DFT results

Compound	Case	Method	Remark	Result
the gas-phase insertion BCl3 + SiF2 → BCl2SiClF2	-	ωB97X-D3(BJ)	-	entropy change from separated reactants to the transition state on the singlet potential energy surface at 298 K and 1 bar -147.1 J/(mol K); ZPE contribution to ΔH‡ relative to the separated reactants on the singlet surface 1.4 kJ mol⁻¹
wurtzite Al0.83Sc0.17N with Ga on 16.7% of the cation sites	stress-free, one quasi-random Al32Sc8Ga8N48 cell, lowest unconstrained path found for polarization reversal in 48 formula units	r2SCAN meta-GGA	not checked against measurements	polarization switching barrier 76.8 meV per formula unit
gas-phase reaction Sc(OEt)3 → Sc(OH)(OEt)2 + C2H4	-	CCSD(T)//PBE0-D3(BJ)	not checked against measurements	enthalpy of activation, ΔH‡, at T = 298 K for one step 282.2 kJ mol⁻¹
O vacancy in amorphous In–Ga–O with a cation ratio In:Ga of 1:1	model 2 (180 atoms/cell), Fermi level at EC, reservoir ½O2	HSE06 (relaxed in HSE06)	a learned potential made the glass; not checked against measurements; corrected for the glass's own relaxation	ΔEf(min) + ΔEm(long-range) for charge state +2 3.44 eV
glassy InGaZnO4	O atom (neighbours Zn at 1.91 Å (which has 4 O), Zn at 2.01 Å (5 O), In at 2.18 Å (5 O), In at 2.32 Å (6 O); 1.87 Å from the defect) at an O vacancy holding one H (charge +1; as H on metal; the missing O was bonded to 1 In, 1 Ga and 1 Zn; nearest metals In at 1.9 Å, Ga at 2.3 Å, Zn at 2.4 Å, In at 2.8 Å and In at 3.4 Å)	r2SCAN ΔSCF	not checked against measurements; a learned potential made the glass; without the cell's charged background, about 0.2 eV higher per unit of positive charge	O 1s chemical shift in binding energy, referenced to the average of all O sites in the defect-free film 0.21 eV
(32-53) twin boundary in hcp zirconium	-	RPBE	the same calculation in r2SCAN missed its lab check; a lower structure may exist; may depend on the cell's size	GBE (grain boundary energy) 0.596 J m-2
F/Co(0001) adlayer system with atomic F	0.85 nm² surface supercell	optB88-vdW//rev-vdW-DF2	not checked against measurements	mean reaction energy per adsorbate for forming the adlayer from F2(g), at 15.3 nm⁻² -2.95 eV; mean reaction energy per adsorbate for forming the adlayer from F2(g), at 18.8 nm⁻² -2.73 eV
amorphous SiO2 with 4.1 OH per nm²	reaction O-[C4H12NSi]* + WF6 → O-WF5* + [C4H12NSi]F at a full inhibitor layer of bis(dimethylamino)dimethylsilane (bound by SiMe2(NMe2)2 + H* → SiC4H12N* + C2H7N; 2.1 per nm²), less one molecule per cell,, 1.45 nm² cell, gas at 10 Pa	transition-state theory on optB88-vdW//r2SCAN+rVV10	not checked against measurements; one patch of a glass that a learned potential made; the reference layer relaxed to a lower form; the slab has a lower form; with estimated vibrations	log10 of net reaction events per site per second at 250 °C, disregarding competing reactions -16.1; log10 of net reaction events per site per second at 400 °C, disregarding competing reactions -12.7; log10 of net reaction events per site per second at 550 °C, disregarding competing reactions -10.4